CH2CHCCH on Al-terminated Ni2Al3(10-11); r2SCAN+rVV10//rev-vdW-DF2 (remark: the same calculation in rev-vdW-DF2 missed its lab check); adsorbate binding energy (negative = attractive): -3.93 eV; formation energy referenced to gas-phase CH4 and H2: 3.70 eV
NaCl-type AlN with 12.5% Mg and 12.5% Zr substitution on the cation sublattice, σ = 0, single SQS configuration, Al36Mg6Zr6N48; LDA (remark: the same calculation in r2SCAN+rVV10 missed its lab check); relative energy with respect to the wurtzite phase: 132.5 meV per formula unit
Ru(0001) (clean), band of the antisymmetric W-F stretch of F bonded to Ru and W (the lower in wavenumber of 2 such; one mode per cell) at the reacting site after the step WF6 → WF5* + F*, simulation cell of 1.0 nm²; PBEsol (remark: such values missed their lab check in r2SCAN+rVV10; the product may have lower forms); ω_harm: 402 cm-1
near-interface V_O at the cation-terminated In0.5Ga0.5As(001)/Al2O3 interface, 2.0 Å into the amorphous Al2O3 from interface 1, the upper cation-terminated (001) face of In0.5Ga0.5As against Al2O3, total charge 0, reaction: the O vacancy + H2 → 2 H on its cations; RPBE (remark: one path at one site in one model; not checked against measurements); E_IS − E(site⁰) − E(H2, gas): 0.25 eV; E_TS relative to neutral site + H2(g): 0.93 eV; energy of the final state with respect to the neutral site plus free H2: -0.48 eV
HfSiO4 (I41/amd), Al on Si's site next to Ti on Hf's site, in its lowest form at each charge; DD-r2SCAN (remark: the supercell may bias an open shell's anisotropy; not checked against measurements); slope of the defect formation energy versus biaxial strain in the (001) plane (tensile positive) for charge state 0: 110 meV/%; strain derivative of the defect formation energy for uniaxial stress along [100] (tensile strain positive), charge state 0, minimum over defect orientations: 13 meV/%; maximum ∂E_form/∂ε over orientations, uniaxial tension along [100] with lateral relaxation, charge state 0: 91 meV/%
α-Al2O3, Mo substitutional on Al, charge -1, spin 1, about C3 symmetry, nucleus: Al with 6 O at 1.88 to 2.00 Å, 2.53 Å from the atom with the most spin; PBEsol on HSE06 geometries (remark: the isotropic part lacks core polarization); a_iso(²⁷Al): -13.0 MHz; ²⁷Al anisotropic hyperfine constant b (A∥ = a + 2b): 0.32 MHz
TiB2 (P6/mmm), In migration by the vacancy mechanism, on Ti's site, paired with a vacancy of Ti; r²SCAN (remark: this method missed its lab check; may not be converged with the cell's size); diffusion activation energy at constant vacancy concentration: 5.47 eV
reaction Zr(CH3)2(Cp)* → Zr(CH3)2* + (Cp)* on Si-terminated ZrSi2(021) (axes c < a < b); rev-vdW-DF2 (remark: this method puts whole depositions too far uphill); reaction energy at infinite separation of the adsorbed species: 0.76 eV
a single Ga adatom on bare InP(110); r2SCAN+rVV10 (remark: this method missed its lab check on barriers); surface migration energy by the hopping mechanism, easiest direction: 0.169 eV; activation energy for surface diffusion by hopping, second-lowest-barrier direction: 0.424 eV
amorphous SiO2 (4.1 F nm⁻²), ligand transfer F* + GaCl3 → Cl* + GaFCl2, which hands Cl to a top Si atom (originally bonded to 3 O and 1 F), cell area 1.45 nm²; ωB97M-V//r2SCAN+rVV10 (remark: r2SCAN+rVV10 missed its lab check on barriers; one patch of a glass that a learned potential made; the surface is metastable, as it has a lower form); E_a from the adsorbed state: 1.28 eV; transition state energy with respect to the separated reactants: 0.57 eV; reverse activation energy from the adsorbed products: 0.68 eV; highest overall barrier between any state and a later state, with the desorption step counted: 1.62 eV
aqueous Si(OH)F2-OSiH3 + H3PO4 reaction (Si–O cleavage, SiO2 cluster model), 4 additional explicit H₂O, etchant at 1 mol L⁻¹, associative reaction path; ωB97M-V/C-PCM//B3LYP-D4 (remark: this method missed its lab check); activation free energy at 25 °C (largest rise from the reactants or any earlier minimum): 49.6 kJ/mol; per-bond log10 TST rate (rate in s⁻¹) for 1 M etchant at T = 25 °C: 4.1
m-ZrO2, complex formed by an Y substitutional on Zr and a La substitutional on Zr, charge -1, spin 1/2, about C1 symmetry, nucleus: Zr with 7 O at 2.04 to 2.34 Å, 4.02 Å from the atom with the most spin; PBEsol on HSE06 geometries (remark: this charge is never the stable one); quadrupole interaction constant eQV_zz/h for zirconium-91: 28.7 MHz; atomic spin population (Voronoi partitioning): 0.007 electrons